DFT results

PBEsol ΔSCF on r2SCAN+rVV10 geometries run on Si3N4(0001) (β phase, NH2: 6.0 nm⁻², NH: 6.0 nm⁻²), surface N atom (bonded to H and Si, and to Si of the adsorbate; donating an H bond to N; level with the adsorbate-free surface's top heavy atom) beside the adsorbed product of the step N-H* + Si(OEt)4 → N-Si(OEt)3* + EtOH, 0.67 nm⁻² coverage (remark: its lab check passed, but had no case like this; the product may have lower forms) finished: BE(N 1s) relative to E_vac of the surface prior to adsorption (single-line experimental calibration) = 401.52 eV, N 1s binding energy shift relative to the substrate peak = 0.97 eV
r2SCAN ΔSCF on r2SCAN+rVV10 geometries run on α-cristobalite SiO2(101) with 4.9 single silanols per nm², N atom (in a molecule with no bond to the surface; bonded to 2 H and N; accepting an H bond from O; one of 2 alike) of intact adsorbed N2H4, coverage 0.61 per nm² (remark: its lab check passed, but had no case like this) finished: BE(N 1s) relative to E_vac of the surface prior to adsorption (single-line experimental calibration) = 406.74 eV